CuAu-ordered GaAlAs₂ (P4̄m2), Te_As, atomically ordered alloy
functional: DD-RSH-CAM
remark: a charge may not be stable; a further charge may be stable; this method missed its lab check
q_max (stable charge states): 1 e
q_min (lowest stable charge state): -1 e

boron nitride (BN) (F4̄3m), W_B
functional: DD-RSH-CAM
q_max (stable charge states): 3 e
q_min (lowest stable charge state): -1 e